DFT results

Calculations on Mg12CdAgIn2 (#139) with LDA yield a DOS within ~0.4 eV of E_F of 0.391 states/eV per atom.
Calculations on Sc substituting for Ti in rock-salt TiC (Fm-3m) (1 in 16) with revTPSS yield a DOS within ~0.4 eV of E_F of 0.164 states/eV per atom.
With PBEsol, we obtain for a neutral Pd vacancy in PdNiGe (#129) (24 atoms per supercell) a DOS within ~0.4 eV of E_F of 0.247 states/eV per atom.
With PBE, we obtain for HfNbN2 (#187) a DOS within ~0.4 eV of E_F of 0.353 states/eV per atom.
With PBEsol, we obtain for a neutral O interstitial in LaPd2Sb2 (P4/nmm) (30-atom cell) a DOS within ~0.4 eV of E_F of 0.420 states/eV per atom.
Calculations on Ta substituting for W in WPtS3Te (P3m1) (1 in 4) with rev-vdW-DF2 yield a DOS within ~0.4 eV of E_F of 0.554 states/eV per atom.
With PBEsol, we obtain for substitutional Pb on the Bi site (site 1 of 2) in monoclinic BaBiO3 (#12) (12.5% Pb doping) a DOS within ~0.4 eV of E_F of 0.122 states/eV per atom.
With LDA, we obtain for Ti2TaNbAl12 (#47) a DOS within ~0.4 eV of E_F of 0.316 states/eV per atom.
Calculations on N substituting for O (site 5 of 5) in HfWO5 (Pm) (1 in 20) with r2SCAN (remark: doubtful) yield a DOS within ~0.4 eV of E_F of 0.167 states/eV per atom.
Calculations on Ba2Ag2PBi (#187) with PBE (remark: doubtful) yield a DOS within ~0.4 eV of E_F of 0.129 states/eV per atom.
With PBEsol, we obtain for a neutral C-on-N antisite defect (site 5 of 5) in Zr8C3N5 (#1) (32 atoms per supercell) a DOS within ~0.4 eV of E_F of 0.263 states/eV per atom.
With vdW-DF-cx, we obtain for TiTaSi4 (#22) a DOS within ~0.4 eV of E_F of 0.280 states/eV per atom.
Calculations on substitutional Zn on the Ti site in CsCl-type RuTi (25% Zn doping) with r2SCAN yield a DOS within ~0.4 eV of E_F of 0.599 states/eV per atom.
Calculations on B substituting for C (site 1 of 3) in Hf3Nb3C5 (Cm) (20% B) with PW91 yield a DOS within ~0.4 eV of E_F of 0.345 states/eV per atom.
With PBEsol, we obtain for substitutional Zr in body-centered cubic Ta (6.25% Zr doping) a DOS within ~0.4 eV of E_F of 1.317 states/eV per atom.
With rev-vdW-DF2, we obtain for substitutional Ga on the Ir site in RuIr2NiSi8 (#65) (1-in-4 replacement) a DOS within ~0.4 eV of E_F of 0.292 states/eV per atom.
Calculations on Fe5Co (Cmmm) with r2SCAN yield a DOS within ~0.4 eV of E_F of 0.561 states/eV per atom, a spin polarization near the Fermi level of -51.23 % and a maximum atom-resolved spin moment of 2.804 μ_B.
With rev-vdW-DF2, we obtain for 3R-Nb2CS2 a DOS within ~0.4 eV of E_F of 0.303 states/eV per atom.
Calculations on substitutional Sn on the Sb site (next to 1 Al and 3 In) in In2AlAsSb2 (#156) (1-in-8 replacement) with r2SCAN yield a DOS within ~0.4 eV of E_F of 0.124 states/eV per atom.
Calculations on a neutral Ca vacancy in C15 CaPd2 (#227) (24 atoms per supercell) with PBEsol yield a DOS within ~0.4 eV of E_F of 0.483 states/eV per atom.
With PBE, we obtain for VF3 (#167) (remark: doubtful) a DOS within ~0.4 eV of E_F of 0.651 states/eV per atom and a spin polarization near the Fermi level of 100 %.
With r2SCAN, we obtain for RuPtNi2Si4 (#6) a DOS within ~0.4 eV of E_F of 0.294 states/eV per atom.
With PBE, we obtain for W2Ni3Si (#194) a DOS within ~0.4 eV of E_F of 0.939 states/eV per atom.
With r2SCAN, we obtain for Pt2Bi3 (P63/mmc) a DOS within ~0.4 eV of E_F of 0.475 states/eV per atom.